C18H15CrNO3 in P-1
functional: r²SCAN+rVV10
Cr quadrupolar coupling magnitude: 12.8 MHz
highest ν_NQR(Cr): 6.40 MHz

tetragonal Ba₂ZnIn₄Al₃ in P4̄m2, No. 115
functional: r²SCAN
Zn quadrupolar coupling magnitude: 10.6 MHz
highest ν_NQR(Zn): 3.17 MHz

tetragonal CrSb₂F in I4/mmm, No. 139
functional: r²SCAN
Sb quadrupolar coupling magnitude: 87.3 MHz
highest ν_NQR(Sb): 26.2 MHz
electric field gradient V_zz at F: 1.37 ×10²¹ V/m²
η_Q(F): 0.00

V2Mo2Al3 in R-3m
functional: r²SCAN
Mo quadrupolar coupling magnitude: 0.458 MHz
highest ν_NQR(Mo): 0.138 MHz

tetragonal BaPd₄Al₈ in I4/mmm, No. 139
functional: r²SCAN
Pd quadrupolar coupling magnitude: 80.7 MHz
highest ν_NQR(Pd): 24.1 MHz

orthorhombic K₂AuBr₂Cl₂ in Fmmm, No. 69
functional: r²SCAN+rVV10
Br quadrupolar coupling magnitude: 267 MHz
highest ν_NQR(Br): 133 MHz
electric field gradient V_zz at Cl: 16.4 ×10²¹ V/m²
η_Q(Cl): 0.13
Cl quadrupolar coupling magnitude: 32.3 MHz
highest ν_NQR(Cl): 16.2 MHz

monoclinic GeN₂I₂ in C2/m, No. 12
functional: r²SCAN+rVV10
N quadrupolar coupling magnitude: 5.68 MHz
highest ν_NQR(N): 4.27 MHz
electric field gradient V_zz at I: 1.11 ×10²¹ V/m²
η_Q(I): 0.16
I quadrupolar coupling magnitude: 18.4 MHz
highest ν_NQR(I): 5.49 MHz

orthorhombic LiGe₂N₃ in Cmc2₁, No. 36
functional: r²SCAN
Ge quadrupolar coupling magnitude: 39.0 MHz
highest ν_NQR(Ge): 6.50 MHz

tetragonal CaIr₄In₂Ge₄ in I4̄2m, No. 121
functional: r²SCAN
In quadrupolar coupling magnitude: 442 MHz
highest ν_NQR(In): 72.1 MHz
electric field gradient V_zz at Ge: -19.2 ×10²¹ V/m²
η_Q(Ge): 0.02
Ge quadrupolar coupling magnitude: 91.0 MHz
highest ν_NQR(Ge): 15.2 MHz

monoclinic Li₂Cu₂PaTe₄ in C2/m, No. 12
functional: r²SCAN+rVV10
Cu quadrupolar coupling magnitude: 6.57 MHz
highest ν_NQR(Cu): 3.70 MHz

V6CoIr in Pm-3
functional: r²SCAN
Co quadrupolar coupling magnitude: 0.964 MHz
highest ν_NQR(Co): 0.192 MHz

monoclinic CsRbGeOSeS in C2/m, No. 12
functional: r²SCAN+rVV10
Rb quadrupolar coupling magnitude: 11.6 MHz
highest ν_NQR(Rb): 5.81 MHz
electric field gradient V_zz at Ge: 9.35 ×10²¹ V/m²
η_Q(Ge): 0.35
Ge quadrupolar coupling magnitude: 44.3 MHz
highest ν_NQR(Ge): 7.31 MHz

CeAgIBr4 in C2/m
functional: r²SCAN+rVV10
I quadrupolar coupling magnitude: 315 MHz
highest ν_NQR(I): 93.8 MHz

NaHSO4·H2O in Cc
functional: r²SCAN
S quadrupolar coupling magnitude: 9.46 MHz
highest ν_NQR(S): 4.74 MHz

hexagonal NbCoZn in P6̄2m, No. 189
functional: r²SCAN
Zn quadrupolar coupling magnitude: 5.43 MHz
highest ν_NQR(Zn): 1.52 MHz

tetragonal ZrCo₂B₂ in I4/mmm, No. 139
functional: r²SCAN
Co quadrupolar coupling magnitude: 8.13 MHz
highest ν_NQR(Co): 1.74 MHz
electric field gradient V_zz at B: 0.41 ×10²¹ V/m²
η_Q(B): 0.00
B quadrupolar coupling magnitude: 0.405 MHz
highest ν_NQR(B): 0.202 MHz